Calculated properties

Calculations on an YC2/3C-SiC(110) Schottky junction with r2SCAN with HSE06 band edges (remark: this method failed its lab check) yield an electron barrier of 0.94 eV and a hole barrier of 1.29 eV.